Computed values

intergranular diffusion of Pt along the Σ9 (221)[1-10] symmetric tilt boundary in fcc Cu by RPBE (remark: the same calculation in r2SCAN missed its lab check) => diffusion activation energy along [1-10], including any defect formation 0.93 eV, diffusion activation energy along [11-4], including any defect formation 0.93 eV